DFT results

According to PBEsol+DMFT, a film with its surfaces parallel to the (0001) planes of Cr3N2 (around 7 angstroms thick, outermost nitrogen swapped out for phosphorus) has a largest long-lived d-shell local moment in the paramagnetic state of 0.661 Bohr magnetons, a highest instantaneous on-site magnetic moment of the d electrons of 2.135 Bohr magnetons and a quasi-particle mass in units of the bare band mass of 1.608. At the PBEsol+DMFT level, a Sn atom occupying an Al lattice site in TiTa2AlC2 (P63/mmc) (1 of 8 replaced) shows a largest long-lived d-shell local moment in the paramagnetic state of 0.033 Bohr magnetons and a highest instantaneous on-site magnetic moment of the d electrons of 1.525 Bohr magnetons. At the PBEsol+DMFT level, Fe2IrRh6 (C2/m) shows a largest long-lived d-shell local moment in the paramagnetic state of 2.339 Bohr magnetons and a highest instantaneous on-site magnetic moment of the d electrons of 2.720 Bohr magnetons. At the PBEsol+DMFT level, a 2D slab of Nb2WS6 (C2/m) (1 layer thick) shows a largest long-lived d-shell local moment in the paramagnetic state of 0.113 Bohr magnetons, a highest instantaneous on-site magnetic moment of the d electrons of 1.662 Bohr magnetons and a quasi-particle mass in units of the bare band mass of 1.043. At the PBEsol+DMFT level, the Ti2Nb2CN3 (110) surface (P4mm) (8.7 Å thick film) shows a largest long-lived d-shell local moment in the paramagnetic state of 0.103 Bohr magnetons, a highest instantaneous on-site magnetic moment of the d electrons of 1.649 Bohr magnetons and a quasi-particle mass in units of the bare band mass of 1.121. According to PBEsol+DMFT, α-Sr2VO4 (I4/mmm) has a largest long-lived d-shell local moment in the paramagnetic state of 0.695 Bohr magnetons and a highest instantaneous on-site magnetic moment of the d electrons of 1.578 Bohr magnetons. According to PBEsol+DMFT, NaLiMnI3Br (P1) has a largest long-lived d-shell local moment in the paramagnetic state of 4.859 Bohr magnetons and a highest instantaneous on-site magnetic moment of the d electrons of 4.874 Bohr magnetons. At the PBEsol+DMFT level, the (100) surface of Mn2Hg5 (P4/mbm) (9.7 Å film) shows a largest long-lived d-shell local moment in the paramagnetic state of 3.787 Bohr magnetons and a highest instantaneous on-site magnetic moment of the d electrons of 3.845 Bohr magnetons. At the PBEsol+DMFT level, TaTi2O6 (P-31m) shows a largest long-lived d-shell local moment in the paramagnetic state of 0.290 Bohr magnetons, a highest instantaneous on-site magnetic moment of the d electrons of 1.242 Bohr magnetons and a quasi-particle mass in units of the bare band mass of 1.484. According to PBEsol+DMFT, LiTaCoAl (F-43m) has a largest long-lived d-shell local moment in the paramagnetic state of 0.000 Bohr magnetons and a highest instantaneous on-site magnetic moment of the d electrons of 1.411 Bohr magnetons. At the PBEsol+DMFT level, the NbFeNi2 (100) surface (I4/mmm) (3.6 Å thick film) shows a largest long-lived d-shell local moment in the paramagnetic state of 0.938 Bohr magnetons, a highest instantaneous on-site magnetic moment of the d electrons of 2.045 Bohr magnetons and a quasi-particle mass in units of the bare band mass of 1.779. According to PBEsol+DMFT, a 2D slab of Ni5SiSe2 (I4/mmm) (1 layer thick) has a largest long-lived d-shell local moment in the paramagnetic state of 0.098 Bohr magnetons, a highest instantaneous on-site magnetic moment of the d electrons of 1.024 Bohr magnetons and a quasi-particle mass in units of the bare band mass of 1.338.